Simulation summary

LaRh2SbAs [P4/nmm] by r²SCAN => Vzz at the La nucleus -2.15 ×10²¹ V/m², asymmetry parameter η of the La EFG tensor 0.00, magnitude of e²qQ/h at the La site 10.7 MHz, highest ν_NQR(La) 2.30 MHz, Vzz at the Sb nucleus -1.17 ×10²¹ V/m², asymmetry parameter η of the Sb EFG tensor 0.00
Pd2Ir2La3Ge4 [#71] by r²SCAN => Vzz at the Pd nucleus 18.7 ×10²¹ V/m², asymmetry parameter η of the Pd EFG tensor 0.16, magnitude of e²qQ/h at the Pd site 298 MHz, highest ν_NQR(Pd) 89.0 MHz
In6NiBa [#123] by r²SCAN => Vzz at the Ba nucleus 4.89 ×10²¹ V/m², asymmetry parameter η of the Ba EFG tensor 0.00, magnitude of e²qQ/h at the Ba site 27.9 MHz, highest ν_NQR(Ba) 13.9 MHz, Vzz at the Ni nucleus -1.74 ×10²¹ V/m², asymmetry parameter η of the Ni EFG tensor 0.00
Hg2As3Br [#15] by r2SCAN+rVV10 => Vzz at the Br nucleus -5.41 ×10²¹ V/m², asymmetry parameter η of the Br EFG tensor 0.18, magnitude of e²qQ/h at the Br site 40.4 MHz, highest ν_NQR(Br) 20.3 MHz
Pd2CoSc4 [#166] by r²SCAN => Vzz at the Co nucleus 1.07 ×10²¹ V/m², asymmetry parameter η of the Co EFG tensor 0.20, magnitude of e²qQ/h at the Co site 10.9 MHz, highest ν_NQR(Co) 2.32 MHz, Vzz at the Pd nucleus -1.92 ×10²¹ V/m², asymmetry parameter η of the Pd EFG tensor 0.07
C12H10CuN6O3 [#2] by r2SCAN+rVV10 => Vzz at the Cu nucleus -8.59 ×10²¹ V/m², asymmetry parameter η of the Cu EFG tensor 0.31, magnitude of e²qQ/h at the Cu site 45.7 MHz, highest ν_NQR(Cu) 23.2 MHz
LuSr2SbO6 [#148] by r²SCAN => Vzz at the O nucleus 6.85 ×10²¹ V/m², asymmetry parameter η of the O EFG tensor 0.21, magnitude of e²qQ/h at the O site 4.24 MHz, highest ν_NQR(O) 1.26 MHz
CoHoSi [#62] by r²SCAN => Vzz at the Co nucleus 4.84 ×10²¹ V/m², asymmetry parameter η of the Co EFG tensor 0.95, magnitude of e²qQ/h at the Co site 49.2 MHz, highest ν_NQR(Co) 9.52 MHz, Vzz at the Si nucleus 1.55 ×10²¹ V/m², asymmetry parameter η of the Si EFG tensor 0.35